amorphous InGaZnO4 of low density (5.24 g/cm³), O atom (bonded to 2 Ga and 1 Zn; 2.94 Å from the defect) at an O vacancy holding one H (charge +1; as H on metal; the missing O was bonded to 2 Ga and 1 Zn; nearest metals Ga at 1.9 Å, Zn at 2.7 Å, Ga at 3.1 Å, Zn at 3.2 Å and Ga at 3.3 Å)
functional: r2SCAN meta-GGA
remark: not checked against measurements; a learned potential made the glass; without the cell's charged background, about 0.2 eV higher per unit of positive charge; with the core hole its sign may differ
initial-state oxygen 1s core-electron binding energy minus its mean value in the film without defects: 0.30 eV
initial-state chemical shift of the O 1s XPS binding energy from the same atom's defect-free value: 0.04 eV